Simulation summary

formula, symmetry, method, average Bader volume of Sr [Å3], average Bader volume of In [Å3], average Bader volume of Bi [Å3]
Sr5In2Bi6, Pbam, r2SCAN+rVV10, 21.5, 29.0, 49.5